a-InGaZnO4 (low density, 5.53 g/cc), Ga atom (bonded to 4 O; 2.89 Å from the defect) at interstitial H (charge -1; as H on metal; nearest metals Ga at 1.7 Å, Ga at 2.0 Å, Zn at 2.9 Å, Ga at 2.9 Å and Ga at 3.4 Å) by DFT-r2SCAN (remark: such values missed their lab check; a learned potential made the glass; usually not the lowest form at this charge; includes a lasting rearrangement of the glass) => gallium-71 quadrupolar coupling C_Q -9.3 MHz, electric field gradient asymmetry parameter 0.08